Simulation summary

## Cd3SSeTe (space group Imm2)
r²SCAN results
ΔH<sub>f</sub>: -0.57 eV/atom

## Co<sub>2</sub>PtPd (space group #129)
GGA-PBEsol results
remark: doubtful
spin-orbit-induced magnetic anisotropy energy (positive for an easy axis): -0.177 meV per atom
MAE per unit volume (positive for easy-axis anisotropy): -2.228 MJ/m³

## ScMn2B6 (space group Immm), no spin
r²SCAN results
unit-cell edge length a: 3.000 angstrom
lattice parameter b: 6.160 angstrom
lattice constant c: 8.240 angstrom
density: 4.791 g/cm³
nearest-neighbor distance averaged over all atoms: 1.875 angstrom

## Nb2VSiGe5 (space group C2)
r²SCAN results
average V-site bond length (10 nearest neighbors): 2.731 angstrom

## Si<sub>5</sub>Ge<sub>6</sub>C (space group #156)
HSE06 results
theoretical bandgap energy: 0.00 eV

## Ti<sub>3</sub>Co<sub>2</sub>NiSi<sub>3</sub> (space group #8), (001) biaxial strain, ε = +0.75%
r²SCAN results
atomic volume: 14.4 Å^3/atom

## Ba<sub>3</sub>MgFe<sub>2</sub>O<sub>9</sub> (space group #164)
r²SCAN results
atomic volume: 12.3 Å^3/atom

## ReTiSe<sub>4</sub> (space group #65)
r²SCAN results
atomic volume: 21.6 Å^3/atom

## Cs3MoO3F3 (space group R3)
HSE06 results
ΔH<sub>f</sub>: -2.51 eV/atom

## LuNiPb (space group #186)
AM05 results
DOS within ~0.2 eV of E<sub>F</sub>: 0.775 states/eV per atom

## MgAl<sub>2</sub>TiO<sub>6</sub> (space group #164), at the lattice parameters of MgAl<sub>2</sub>ZrO<sub>6</sub>
HSEsol results
theoretical bandgap energy: 1.40 eV

## Y<sub>2</sub>AgCd (space group #123), (001) biaxial strain, ε = +2.4%
r²SCAN results
DOS within ~0.2 eV of E<sub>F</sub>: 0.693 states/eV per atom
average electron speed at the Fermi level: 4.164 10⁵ m/s
mean in-plane stress (negative in compression): 2.355 GPa

## LaAu<sub>2</sub>CuGa<sub>2</sub> (space group #164), at the lattice parameters of LaAu<sub>2</sub>AgGa<sub>2</sub>
GGA-PBEsol results
DOS within ~0.2 eV of E<sub>F</sub>: 0.589 states/eV per atom

## ordered FeSi<sub>4</sub>As<sub>1.5</sub>P<sub>2.5</sub> (space group #1), P1 ordered phase, 47% dissimilar pairs
GGA-PBEsol results
atomic volume: 16.3 Å^3/atom

## CaMn<sub>2</sub>P<sub>2</sub> (space group #139), (001) biaxial strain, ε = +1%
GGA-PBEsol results
out-of-plane strain ε<sub>⊥</sub> for the (001) orientation: -1.089 %

## ordered Ga<sub>0.25</sub>Al<sub>0.75</sub>P<sub>0.5</sub>Sb<sub>0.5</sub> (space group #38), under uniaxial strain of -2% in the [001] direction
r²SCAN results
m<sub>h</sub>* (harmonic average over directions): 0.239 m_0
E<sub>strain</sub>: 2.324 meV per atom
uniaxial stress (+ tensile, − compressive): -1.485 GPa